Computed values

* MnFe5GeGa in Amm2, uniaxial [010] strain of +1%: HSE06 density of electronic states g(E) within roughly 0.2 eV on either side of the Fermi level 0.317 states/eV per atom, spin polarization near EF -17.02 %, largest single-site spin moment (m_max) 4.005 μB
* Cs2CdClI3 in Immm: PBEsol CBM effective mass 0.44 mₑ
* AlGaTe2 in Cm, biaxially strained by -3% in the (001) plane: rVV10 (remark: doubtful) CBM effective mass 0.25 mₑ
* Ca3Ga2O6 in I4/mmm: DD-PBE0 calculated band gap Eg 3.9 eV
* YCo2Ga2 in I4/mmm: AM05 density of electronic states g(E) within roughly 0.2 eV on either side of the Fermi level 0.567 states/eV per atom
* Y3Ru2Al in P4/mmm, at the lattice parameters of Y3Ru2In: r²SCAN density of electronic states g(E) within roughly 0.2 eV on either side of the Fermi level 0.522 states/eV per atom, GH 40.62 GPa, Young's modulus (Voigt–Reuss–Hill average) 103.7 GPa, elastic modulus C11 159.4 GPa, elastic modulus C12 40.06 GPa, elastic modulus C13 52.43 GPa
* La8As2Te4SeS in C2/m: HSE06 atomic volume 31 Å^3/atom
* Ir6Pt in C2/m: r²SCAN calculated band gap Eg 0.0 eV
* B6As5Sb in Pm, biaxially strained by -3% in the (100) plane: PBEsol CBM effective mass 0.32 mₑ
* Mn2Cl2BrI in R3m, +0.5% uniaxial strain along [0001]: r²SCAN+rVV10 CBM effective mass 1.65 mₑ
* TmMn2Sn2 in I4/mmm: PET-OMat-S (machine-learned potential) GH 22.58 GPa, Young's modulus (Voigt–Reuss–Hill average) 60.10 GPa, elastic modulus C11 62.41 GPa, elastic modulus C12 50.99 GPa, elastic modulus C13 52.43 GPa, elastic modulus C33 120.2 GPa
* Ca2C in Fm-3m: r²SCAN GH 32.66 GPa, Young's modulus (Voigt–Reuss–Hill average) 82.38 GPa, elastic modulus C11 153.1 GPa, elastic modulus C12 9.62 GPa, elastic modulus C44 18.07 GPa